Computed values

| formula | space group | system | theory | remark | result |
|---|---|---|---|---|---|
| SiH₃Cl on Si-terminated NbSi₂(101̄2) with 16.3 F atoms per nm² preadsorbed | - | surface cell area 1.53 nm² | rev-vdW-DF2 | the surface itself rearranges; an adsorbed state may be short-lived; it may split as it lands; the layer has a lower arrangement that the search missed; may include a further rebuilding of the surface | adsorbate net charge from Bader charge analysis 0.04 e; Δφ on adsorption -0.19 eV; largest harmonic frequency of the adsorbed species 2205 1/cm |
| the reaction Zr(MeCp)* → Zr* + (MeCp)* on Al-terminated D023-ZrAl3(110) | - | - | optB88-vdW//rev-vdW-DF2 | the same calculation in rev-vdW-DF2 missed its lab check | barrier height from the adsorbed reactant to the transition state 2.29 eV |
| perovskite BaZrO3 with 2 Ta for Zr and 1 Ba vacancy in 8 formula units | - | lowest arrangement found, stress-free, space group R-3m, pseudocubic axes a ≤ b ≤ c | PBEsol on r²SCAN+rVV10 geometries | this method missed its lab check | optical dielectric constant along the a axis 4.97; b-axis optical permittivity 4.97; high-frequency relative permittivity parallel to the c axis 4.97 |
| 180° polarization domain wall on (213̄0) in wurtzite-structure CuBr | - | an IDB* broken by a kink at every 2.5 cells, which steps forward by shifting these kinks along | HSE06 on r²SCAN+rVV10 geometries | not checked against measurements; the cell's two walls may interact; the functionals may have ended in unlike forms of the wall | E_DW 185.4 mJ/m² |
| GaSb | F4̄3m, No. 216 | recoiling Sb atom, individual trajectory, 144-atom cell, T = 0 K, struck atom bound to 4 Ga atoms and given 13.1 eV of kinetic energy, directed about 3° from [100] and 52° from the direction of a bonding partner, Ga atom 4.7 Å forward along the recoil axis at a lateral offset of 2.0 Å | r²SCAN molecular dynamics | - | recoil atom kinetic energy after 864.98 fs 0.51 eV; recoil atom kinetic energy after 1292.48 fs 0.22 eV; recoil atom kinetic energy after 1937.48 fs 0.08 eV |
| InP(110) slab, initially bare, with I surface coverage of 10.9 atoms per square nanometre | - | reaction 1/2 I2(g) → I(surface), 1.47 nm² surface cell | HSE06//r²SCAN+rVV10 | r2SCAN+rVV10 missed its lab check on metals; a rebuilt layer, which a real surface needn't reach | integral reaction energy at this coverage, averaged from zero coverage -0.72 eV; average reaction energy from 8.2 per nm² to this coverage -0.04 eV |
| FeF₃(011̄2) (5-fold-coordinated site) | - | reaction Fe* + 3 F* + 3 HCl(g) → Fe vacancy + FeCl3(g) + 3 HF(g) at a top Fe atom (originally bonded to 5 F), 1.33 nm² surface cell | r²SCAN+rVV10 | this method missed its lab check on which materials etch | net reaction energy per atom removed 3.91 eV |
| the gas-phase protolysis TaBr4F + HF → TaBr3F2 + HBr | - | - | transition-state theory with Eckart tunneling on PW6B95-D3(BJ)//ωB97X-D3(BJ) | the same calculation in ωB97M-V missed its lab check on rates | log10 rate constant (cm3 molecule-1 s-1, 100 °C, high-P limit) -13.3; log10 rate constant (cm3 molecule-1 s-1, 200 °C, high-P limit) -13.2; log10 rate constant (cm3 molecule-1 s-1, 300 °C, high-P limit) -13.1; log10 rate constant (cm3 molecule-1 s-1, 400 °C, high-P limit) -13.0 |
| adsorbate-free Al(111) | - | surface Al atom (bonded to H and 7 Al; 0.2 Å above the adsorbate-free surface's top heavy atom) beside the adsorbed product of the step H2O → OH* + H* (H2O dissociates at a bond to H), adsorbate coverage of 0.91 per nm² | RPBE ΔSCF on r²SCAN+rVV10 geometries | its lab check passed, but had no case like this; the product may have lower forms | Al 2p3/2 core-level binding energy relative to E_F (calibrated against one experimental peak) 72.62 eV; aluminum 2p3/2 core-electron binding energy shift (ΔCEBE) from the same level in the substrate -0.02 eV |
| bond-breaking step NH₃* → NH₂* + hydrogen adatom on rhodium (111) with a preadsorbed PF₃ density of 3.0 nm⁻² | - | surface cell area 1.01 nm² | rev-vdW-DF2 | this method missed its lab check on clean surfaces' barriers; any barrier to entering the layer is left out | E_a,app (from the gas-phase reactant) 0.14 eV |
| Zn on an Al site at the Σ5 (310)[001] symmetric tilt grain boundary of θ-phase CuAl₂ | - | solute coverage of one atom per 0.91 nm² | GGA-PBEsol | not checked against measurements | min E_seg vs. substitutional solute in bulk CuAl₂ (E_seg < 0: segregation favored) -0.24 eV |
| 6-fold site of α-AlF₃(011̄2) | - | reaction Al(CF3COO)2* + F* → Al vacancy + AlF(CF3COO)2(g) at a top Al atom (originally bonded to 6 F), 1.92 nm² surface cell | rev-vdW-DF2//r²SCAN+rVV10 | not checked against measurements; a state may be metastable | energy change on desorption of the etch product 5.68 eV |